First-principles data

Sr2AgO2Br (R-3m), (11-20) surface, 6.0 Å film by DFT-HSE06 → mean nearest-neighbour distance 2.298 Å, film thickness (nucleus to nucleus) 4.495 Å, min. internuclear distance 2.025 Å
AlCoNiCu (Pmmm) by PBEsol+DMFT → largest long-lived d-shell local moment in the paramagnetic state 0.482 μB, largest unscreened (instantaneous) d-shell local moment 1.433 μB, quasiparticle mass enhancement 1.734
NdOI (P4/nmm) by rev-vdW-DF2 → magnetic moment per atom 1.00 μ_B/atom
Pd3AuSn2Sb6 (R-3) by DFT-HSE06 → calculated bandgap 0.00 eV
Mg₅Pd₄In₄ (P1̄), neutral interstitial boron (Bᵢ), 26-site supercell by mBEEF → average DOS within approximately ±0.4 eV of the Fermi level 0.308 states/eV per atom
Ta₂PtGe₂ (C2/m) by r2SCAN+SOC → average DOS within approximately ±0.4 eV of the Fermi level 0.294 states/eV per atom
RuCoNi2 (P-6m2), (11-20) surface, 3.8 Å film by DFT-PBEsol → magnetic moment per atom 0.83 μ_B/atom
TaRu₂Ge(1 0 0) (I4/mmm), 4.1-Å-thick slab by DFT-r2SCAN → work function 4.32 eV
InBSb₂(112̄0) (P3m1), 8.1-Å-thick slab by DFT-PBEsol → E_vac − E_VBM 4.43 eV
Hf₂TaAu(1 1 0) (P4/mmm), 9.5-Å-thick slab by SG4 (remark: doubtful: it includes the strain energy of another functional's geometry) → surface formation energy 2.05 J/m2
HfZrSe₂Te₂ (Pm), neutral antisite selenium on the tellurium sublattice (SeTe) (site 1 of 4), 24-site supercell by rVV10 → average DOS within approximately ±0.4 eV of the Fermi level 0.218 states/eV per atom
SrAu₂Ag₂(1 0 0) (I4/mmm), 8.3-Å-thick slab by rev-vdW-DF2 → work function 3.74 eV
HfZr3SiC2 (Cmcm) by DFT-r2SCAN → bulk modulus 172 GPa
Ga₃B₃NAs₅ (P2), selenium-on-arsenic substitution (SeAs) (site 1 of 3), 1 out of 10 by DFT-HSE06 → calculated largest gap near EF 0.288 eV, calculated ε(lowest unoccupied) − ε(highest occupied) 0.000 eV
AuSnAs (P3m1) by DFT-PBEsol (remark: without LO-TO splitting) → ω_max(Γ) 134 cm^-1
Na₂YScSe₄ (P2/m), neutral yttrium vacancy (VY), 32-atom supercell, elemental reference states by PET-OMat-S+D3(BJ) (machine-learned potential) → formation energy E_f 8.08 eV
La₅YAg₄(1 1 0) (P4/mmm), 10.6-Å-thick slab by r2SCAN+rVV10+SOC → work function 2.91 eV
ScMoNi₆ (Pmm2), manganese-on-molybdenum substitution (MnMo), 1 out of 4 by r2SCAN+rVV10 → substitution energy E_sub -0.10 eV
LaAuO (R-3m), (11-20) surface, 10.1 Å film by DFT-PBEsol → surface formation energy 0.73 J/m2
BaCaSnAsP (Cmc21) by MACE-MPA-0 (machine-learned potential) → bulk modulus 35 GPa
Mg₅YAg₆ (P2/m) by DFT-r2SCAN → E_form -0.21 eV per atom
Ti3Ag (P4/nmm), (100) surface, 8.6 Å film by EAM (force field) → surface formation energy 1.40 J/m2
BaAg₂SiSe₂Te₂(1 1 0) (Fmm2), 3.6-Å-thick slab by PBEsol+SOC → electron affinity 3.54 eV
Ag2AlInSe4 (C2) by DFT-r2SCAN → volume per atom 26.3 Å³ per atom
HfB₁₂ (Fm3̄m) by DFT-r2SCAN → volume per atom 7.7 Å³ per atom
Li₂MnF₅ (P1̄), chlorine-on-fluorine substitution (ClF) (next to 2 Li and 2 Mn), 1 out of 20 by HSE12 → calculated largest gap near EF 4.464 eV, calculated ε(lowest unoccupied) − ε(highest occupied) 4.464 eV, total spin magnetic moment of the cell 0.000 μB, largest local spin magnetic moment μ_spin 3.448 μB
Ag₂Cr₂SnS₆ (C2/m) by DFT-r2SCAN → E_form -0.65 eV per atom
TlCu₃Se₂(1 1 0) (C2/m), 11.1-Å-thick slab by DFT-r2SCAN → surface formation energy 0.33 J/m2
InNiO₃(112̄0) (R3c), 5.2-Å-thick slab by PBEsol+U (remark: doubtful: it includes the strain energy of another functional's geometry) → surface formation energy 1.09 J/m2
Pt₃TeSSe₄ (P3), neutral antisite platinum on the selenium sublattice (PtSe) (site 2 of 2), 27-atom supercell, elemental reference states by DFT (LDA) (remark: doubtful: it includes the strain energy of another functional's geometry) → formation energy E_f 1.41 eV
SrCaGeS₄ (Fdd2) by DFT-PBEsol → me* 0.62 m_e
TiIrGe (P-6m2), Sb substituting for Ge, 1 in 12 by DFT-PBEsol (remark: doubtful) → substitution energy E_sub 0.97 eV